First-principles data

We ran HSE06 on K2In2SiGe3O12 [P1] and found that its energy of mixing from KInGe2O6 and KInSi2O6 in the C2/c structure is 2.538 meV/atom.